Simulation summary

| crystal | system | method | remark | O 1s binding energy shift without final-state effects, relative to the O average in the defect-free film [eV] | initial-state O 1s core-level shift (CLS) from the same atom's binding energy in the pristine structure [eV] |
|---|---|---|---|---|---|
| amorphous InGaZnO4 | O atom (bonded to 1 Ga and 2 Zn; 3.97 Å from the defect) at an O vacancy (charge +2; the missing O was bonded to 1 Ga and 3 Zn; nearest metals Zn at 2.1 Å, Zn at 2.1 Å, Ga at 2.1 Å, Zn at 2.3 Å and Ga at 3.1 Å) | r2SCAN meta-GGA | not checked against measurements; a learned potential made the glass; without the cell's charged background, about 0.2 eV higher per unit of positive charge; with the core hole its sign may differ | -0.51 | 0.07 |